{"compound": "UCo2Ni2In", "space_group": "Imm2", "method": "PBEsol", "formation enthalpy [eV per atom]": -0.16}
{"compound": "spinel ZnGa2O4", "space_group": "Fd-3m", "method": "WC", "remark": "doubtful: it includes the strain energy of another functional's geometry", "formation enthalpy [eV per atom]": -1.85}
{"compound": "Ti3FeAl4", "space_group": "P4/mmm", "method": "MACE-MPA-0 (machine-learned potential)", "formation enthalpy [eV per atom]": -0.38}
{"compound": "La2Pt2In", "space_group": "P4/mbm", "method": "PBEsol", "formation enthalpy [eV per atom]": -1.02}